Calculated properties

r2SCAN+rVV10 gives the (010) surface of Sb4Se5S [P21] a surface energy of 0.2 J/m².

r2SCAN+U predicts that a (100)-oriented Ta2VO6 surface [P4_2/mnm] has a surface energy of 1.4 J/m².

r2SCAN+rVV10 gives a (101)-oriented Ag2CdGeTe4 surface [I-4] a surface energy of 0.4 J/m².

r2SCAN+rVV10 gives a (10-14)-oriented MoB2Te4 surface [P-6m2] (remark: may be polar) a surface energy of 0.7 J/m².

r2SCAN+U gives a (11-3)-oriented MnRh2O4 surface [P2/m] a surface energy of 1.2 J/m².

r2SCAN predicts that the (001) surface of Ca3Sc4O8 [C2/m] has a surface energy of 1.0 J/m².

r2SCAN predicts that the (21-31) surface of ZnBeSiO4 [R3] has a surface energy of 1.3 J/m².

r2SCAN predicts that the (100) surface of ZnBe3Te4 [I-43m] has a surface energy of 0.8 J/m².